tetragonal CeYO2I2 (P4mm); r²SCAN+rVV10; V_zz at the Y nucleus 9.62 ×10²¹ V/m²; EFG asymmetry parameter η at the Y site 0.06; V_zz at the O nucleus -1.31 ×10²¹ V/m²; EFG asymmetry parameter η at the O site 0.21; modulus of the oxygen nuclear quadrupole coupling e²Qq/h 0.812 MHz; highest O NQR frequency 0.242 MHz
monoclinic Na2RuOsO6 (P2_1/c); r2SCAN; V_zz at the Na nucleus -0.68 ×10²¹ V/m²; EFG asymmetry parameter η at the Na site 0.51; modulus of the sodium nuclear quadrupole coupling e²Qq/h 1.72 MHz; highest Na NQR frequency 0.894 MHz; V_zz at the Ru nucleus 0.69 ×10²¹ V/m²; EFG asymmetry parameter η at the Ru site 0.91
hexagonal Mg3NiRh2Sn3 (P-62m); r2SCAN; V_zz at the Mg nucleus -1.05 ×10²¹ V/m²; EFG asymmetry parameter η at the Mg site 0.60; modulus of the magnesium nuclear quadrupole coupling e²Qq/h 5.05 MHz; highest Mg NQR frequency 1.43 MHz; V_zz at the Ni nucleus 4.74 ×10²¹ V/m²; EFG asymmetry parameter η at the Ni site 0.00
LiTlPtF6 (P-31c); r2SCAN; V_zz at the Li nucleus 0.00 ×10²¹ V/m²; V_zz at the Tl nucleus -10.3 ×10²¹ V/m²; EFG asymmetry parameter η at the Tl site 0.00; V_zz at the F nucleus 20.9 ×10²¹ V/m²; EFG asymmetry parameter η at the F site 0.16
orthorhombic CaGdNi2Zn (Imm2); r2SCAN; V_zz at the Ca nucleus -1.70 ×10²¹ V/m²; EFG asymmetry parameter η at the Ca site 0.55; modulus of the calcium nuclear quadrupole coupling e²Qq/h 1.68 MHz; highest Ca NQR frequency 0.349 MHz; V_zz at the Gd nucleus 12.4 ×10²¹ V/m²; EFG asymmetry parameter η at the Gd site 0.42
orthorhombic Zr5Ga2Si2 (Cmce); r2SCAN; V_zz at the Ga nucleus 7.30 ×10²¹ V/m²; EFG asymmetry parameter η at the Ga site 0.15; modulus of the gallium nuclear quadrupole coupling e²Qq/h 30.2 MHz; highest Ga NQR frequency 15.1 MHz; V_zz at the Si nucleus 1.98 ×10²¹ V/m²; EFG asymmetry parameter η at the Si site 0.12
RhAuGa4 (Imma); r2SCAN; V_zz at the Rh nucleus 0.68 ×10²¹ V/m²; EFG asymmetry parameter η at the Rh site 0.39
tetragonal Sc2Co5InSi2 (P4/mbm); r2SCAN; V_zz at the Sc nucleus 2.21 ×10²¹ V/m²; EFG asymmetry parameter η at the Sc site 0.86; modulus of the scandium nuclear quadrupole coupling e²Qq/h 11.7 MHz; highest Sc NQR frequency 2.31 MHz; V_zz at the In nucleus 4.85 ×10²¹ V/m²; EFG asymmetry parameter η at the In site 0.37